First-principles data

compound; symmetry; case; theory; remark; result
AgNb3Ru4; I4/mmm; -; r2SCAN meta-GGA; doubtful; "phonon contribution to the basal-plane electrical resistivity at 300 K 35.93 uOhm cm; e-ph resistivity at 300 K (I ∥ c) 38.20 uOhm cm; λ 0.573; electronic mean free path ℓ at 300 K 26.13 nm"
AuGaSSe; I212121; keeping the AgGaSSe lattice; r2SCAN+SOC; -; theoretical electronic band gap 0.25 eV
Mg3Pt4Zr; Im-3m; -; PET-OMat-S (machine-learned potential); -; "c11 115.8 GPa; c12 128.4 GPa; c44 62.54 GPa"
Au3Sn; P63/mmc; -; optPBE-vdW; -; average DOS within approximately ±0.2 eV of the Fermi level 0.309 states/eV per atom